DFT results

HfSe2 (R-3m); PET-MAD-S 1.6+D3(BJ) (machine-learned potential); bulk modulus 34 GPa
MoCo5 (P-62m); EAM (force field); bulk modulus 170 GPa
Zr4Os (P-1); DFT-r2SCAN; bulk modulus 115 GPa
Ba2Ga2O5 (C2/m); MACE-MPA-0 (machine-learned potential); bulk modulus 83 GPa
In2Al5GaP6Sb2 (Pm); PET-OMAD-S (machine-learned potential); bulk modulus 68 GPa
Ti7Co6 (R-3m); EAM (force field) (remark: doubtful: it relaxed to a cell whose proportions differ from the given one's by over 8%); bulk modulus 139 GPa
SrCaGe4O10 (P1); MACE-MPA-0 (machine-learned potential); bulk modulus 127 GPa
Ti2Mn3Si (P6_3/mmc); PET-OMat-S (machine-learned potential); bulk modulus 188 GPa
IrRhZnGa (F-43m); PET-OMat-S (machine-learned potential); bulk modulus 196 GPa
Mn5FeCo6 (Cmmm); PET-OMat-S (machine-learned potential); bulk modulus 145 GPa
HfTaFe4 (F-43m); MACE-MPA-0 (machine-learned potential); bulk modulus 181 GPa
Rh5CoAl4 (P4/mmm); DFT-r2SCAN; bulk modulus 210 GPa